Simulation summary

[rigid-ion Morse (force field)] orthorhombic CaSrTi2O6 in Amm2, No. 38 (remark: doubtful): lowest optical phonon frequency at Γ (imaginary shown as negative) = 107.5 cm⁻¹
[PBEsol] orthorhombic GeZrO4 in Cmmm, No. 65: lowest optical phonon frequency at Γ (imaginary shown as negative) = 122.7 cm⁻¹, average ε∞ = 4.936, long-wavelength refractive index n∞ averaged over polarisation directions = 2.222
[PET-MAD-S 1.6 (machine-learned potential)] beta1-NiZn, biaxially strained by +1% in the (001) plane: lowest optical phonon frequency at Γ (imaginary shown as negative) = 230.7 cm⁻¹
[PET-OMat-S (machine-learned potential)] Ta2CrMoP4 in Pm: lowest optical phonon frequency at Γ (imaginary shown as negative) = 105.9 cm⁻¹
[r2SCAN+rVV10] CdI2-type CoI2 (remark: not the ground state): lowest optical phonon frequency at Γ (imaginary shown as negative) = 73.05 cm⁻¹
[MACE-MPA-0 (machine-learned potential)] hexagonal HfLu in P-6m2, No. 187: lowest optical phonon frequency at Γ (imaginary shown as negative) = 61.90 cm⁻¹
[PBE] wurtzite ZnTe in P63mc, No. 186, biaxially strained by -0.5% in the (0001) plane: lowest optical phonon frequency at Γ (imaginary shown as negative) = 44.17 cm⁻¹
[PBEsol] trigonal ordered Sn0.2Si0.8C in P3m1, No. 156: lowest optical phonon frequency at Γ (imaginary shown as negative) = 100.4 cm⁻¹, average ε∞ = 7.675, long-wavelength refractive index n∞ averaged over polarisation directions = 2.770, extraordinary minus ordinary refractive index = 0.104
[PBEsol+D3(BJ)] orthorhombic ordered Mg0.75Zn0.25O in Cmmm, No. 65: lowest optical phonon frequency at Γ (imaginary shown as negative) = 178.7 cm⁻¹
[PBEsol] tetragonal ordered Ta0.5Nb0.5Se4 in P422, No. 89: lowest optical phonon frequency at Γ (imaginary shown as negative) = 94.16 cm⁻¹
[PBEsol] tetragonal Mg2CdZnO4 in P4/mmm, No. 123, biaxially strained by +1.5% in the (001) plane: lowest optical phonon frequency at Γ (imaginary shown as negative) = 93.25 cm⁻¹
[PET-OMAD-S (machine-learned potential)] PbZn2SSe2 in P-3m1: lowest optical phonon frequency at Γ (imaginary shown as negative) = -102.0 cm⁻¹
[r2SCAN+rVV10] ZrGeTe in P4/nmm: lowest optical phonon frequency at Γ (imaginary shown as negative) = 89.88 cm⁻¹
[PBE] orthorhombic ordered Na0.25Li0.75H in Pmmm, No. 47, +1.5% biaxial strain in (100), no Poisson relaxation: lowest optical phonon frequency at Γ (imaginary shown as negative) = 155.2 cm⁻¹, average ε∞ = 3.801, long-wavelength refractive index n∞ averaged over polarisation directions = 1.950
[r2SCAN] rhombohedral ScTlSe2 in R-3m, No. 166, -3.6% [0001] uniaxial strain: lowest optical phonon frequency at Γ (imaginary shown as negative) = 52.32 cm⁻¹
[PET-MAD-S 1.6 (machine-learned potential)] trigonal Zn6SeTe5 in P-3m1, No. 164: lowest optical phonon frequency at Γ (imaginary shown as negative) = -71.13 cm⁻¹
[PET-OMat-S (machine-learned potential)] tetragonal Mo8N5 in P-4m2, No. 115: lowest optical phonon frequency at Γ (imaginary shown as negative) = -156.0 cm⁻¹
[GFN1-xTB (tight binding)] Ge3Si in R3m, -3% biaxial strain in the (10-10) plane, other dimensions held: lowest optical phonon frequency at Γ (imaginary shown as negative) = 45.36 cm⁻¹
[MACE-MPA-0+D3(BJ) (machine-learned potential)] wurtzite InSb in P63mc, No. 186: lowest optical phonon frequency at Γ (imaginary shown as negative) = 32.19 cm⁻¹
[Vashishta (force field)] cubic SiO2 in Fd-3m, No. 227, uniaxial strain ∥ [111]: +2.4%, transverse dimensions constant: lowest optical phonon frequency at Γ (imaginary shown as negative) = -142.4 cm⁻¹
[SevenNet-0 (machine-learned potential)] trigonal ZnSiSb2 in P3m1, No. 156: lowest optical phonon frequency at Γ (imaginary shown as negative) = 45.42 cm⁻¹
[r2SCAN] SnGeSeTe in R3m: lowest optical phonon frequency at Γ (imaginary shown as negative) = 54.72 cm⁻¹
[LDA] orthorhombic MgAg2 in Immm, No. 71, uniaxial strain ∥ [001]: -2.25%, transverse dimensions constant: lowest optical phonon frequency at Γ (imaginary shown as negative) = 117.5 cm⁻¹
[PET-MAD-S 1.6 (machine-learned potential)] tetragonal CuInSe2 in P-4m2, No. 115: lowest optical phonon frequency at Γ (imaginary shown as negative) = 53.57 cm⁻¹
[LDA] tetragonal Bi2O2Se in I4/mmm, No. 139: lowest optical phonon frequency at Γ (imaginary shown as negative) = 43.34 cm⁻¹
[PET-MAD-S 1.6+D3(BJ) (machine-learned potential)] trigonal InGaAlAs3 in P3m1, No. 156: lowest optical phonon frequency at Γ (imaginary shown as negative) = 46.53 cm⁻¹
[PBE+D3] tetragonal ordered AlP0.5Sb0.5 in P-4m2, No. 115, +1.2% [100] uniaxial strain: lowest optical phonon frequency at Γ (imaginary shown as negative) = 96.21 cm⁻¹
[SevenNet-l3i5+D3(BJ) (machine-learned potential)] MgTiSe3 in P4mm: lowest optical phonon frequency at Γ (imaginary shown as negative) = -47.63 cm⁻¹
[PBEsol] LaH2F in P6/mmm, -0.8% uniaxial strain along [11-20]: lowest optical phonon frequency at Γ (imaginary shown as negative) = 41.07 cm⁻¹
[PET-MAD-S 1.6+D3(BJ) (machine-learned potential)] trigonal InGaSSe in P-3m1, No. 164, biaxially strained by +2.4% in the (0001) plane: lowest optical phonon frequency at Γ (imaginary shown as negative) = 21.66 cm⁻¹
[PBE] WSSe, two-dimensional crystal, isotropic in-plane strain of -2%: lowest optical phonon frequency at Γ (imaginary shown as negative) = 199.1 cm⁻¹
[PBE] stannite-type Cu2ZnSnSe4, biaxially strained by +0.5% in the (100) plane: lowest optical phonon frequency at Γ (imaginary shown as negative) = 57.30 cm⁻¹